DFT results

Crystal	Symmetry	System	Theory	Result
TaW7	No. 123	S_i	r2SCAN	S binding energy (one added atom) -4.64 eV; volume occupied by a single inserted S atom 20.7 Å^3; net cell magnetic moment change ΔM for one added S atom 0.00 Bohr magnetons
HgCd2O3	No. 12	-	r2SCAN	shear modulus 20 GPa; E 55 GPa
Mg6In2N	No. 123	He_i	r2SCAN	He binding energy (one added atom) -1.96 eV; volume occupied by a single inserted He atom 13.5 Å^3; net cell magnetic moment change ΔM for one added He atom 0.00 Bohr magnetons
AgCdGaTe3	No. 8	elements: metals	r²SCANh	formation energy of the most stable exchange antisite pair 0.12 eV
Zr2ZnAl3	R-3m	(10-11) surface	RPA, on RPBE's structures	CO adsorption energy (RPA) -1.99 eV
AuScS2	R-3m	-	HSE06	calculated Eg^dir 3.10 eV; calculated E_gap with SO coupling 2.01 eV
CuSn2As3	No. 9	-	r2SCAN	density 5.69 g/cm³; energy above the convex hull of competing phases -51 meV atom⁻¹; E_coh 3.25 eV per atom; D(EF) 0.02 per eV per atom
Hf2CuSi4	Cmcm	(041) surface	PBEsol	vacuum work function 4.84 eV
Ba2NF	No. 166	-	r²SCAN+rVV10	STH level depth 0.90 eV; self-trapping energy of the hole polaron 0.358 eV
Hg27TeS26	F-43m	(110) surface	r2SCAN	surface formation energy 0.23 J/m^2
LiBiS2	No. 166	-	r2SCAN	r2SCAN-calculated ε_inf 8.77
Fe2Zn5	No. 156	-	r2SCAN	incompressibility 106 GPa
CdIn4Sb4Se	No. 8	-	r²SCAN+rVV10	density 5.65 g/cm³; energy above the convex hull of competing phases 24 meV atom⁻¹; E_coh 2.86 eV per atom
NiZr2N2	No. 139	-	r2SCAN	ΔHf -1.56 eV per atom
Sb2TeSe2	No. 166	-	derived from HSE06, and from the study of doping limits (r²SCAN+rVV10, against HSE06's band edges)	energy difference between the n-type and p-type doping limits 0.52 eV
ZrTaN3	No. 73	-	r2SCAN	shear modulus 119 GPa; E 309 GPa
Sr7Pd24ZrO32	No. 204	-	r2SCAN	calculated energy gap 0.00 eV
Ho5Co2Bi	No. 140	-	r²SCAN+rVV10	ΔHf -0.35 eV per atom
Ca3Bi2Se6	No. 166	-	HSE06	calculated Eg^dir 1.51 eV; calculated E_gap with SO coupling 0.77 eV
Mg5Te4Se	P3m1	-	r²SCAN+rVV10	incompressibility 40 GPa
CrVMoO7	P-1	-	r²SCAN+U	density 3.70 g/cm³; energy above the convex hull of competing phases 5 meV atom⁻¹
Sc4Ru3Ga	No. 166	-	r2SCAN	V/N 16.8 Å³ per atom
Ba5SrO6	No. 12	(10-1) surface	r2SCAN	surface formation energy 0.41 J/m^2
Hf4Mn2In5	No. 55	-	r2SCAN	total magnetic moment per atom 0.49 μ_B/atom